{"formula": "(10-10) NiAs-type iron telluride surface", "case": "3.6 Å film", "xc": "GGA-PBE", "magnetic moment [Bohr magnetons per atom]": 1.21}
{"formula": "monoclinic ZrVS2Se2", "sg": "Pm", "case": "2D sheet, 2 layers", "xc": "vdW-DF2", "magnetic moment [Bohr magnetons per atom]": 0.18}
{"formula": "rhombohedral MgCuO3", "sg": "R-3", "xc": "r²SCAN", "magnetic moment [Bohr magnetons per atom]": 0.20}
{"formula": "monoclinic FeCoB2", "sg": "P2_1/m", "xc": "r²SCAN", "magnetic moment [Bohr magnetons per atom]": 0.31}